Calculations on TiSi2 in Fddd (C54 structure, axes b < a < c, in compression along [001], other stresses relaxed) with r2SCAN yield a separation of the titanium–silicon neighbours most extended by the load at 10% applied compressive strain of 2.843 Å, a separation of the titanium–silicon neighbours most extended by the load at 12% applied compressive strain of 2.873 Å and a separation of the titanium–silicon neighbours most extended by the load at 14% applied compressive strain of 2.912 Å.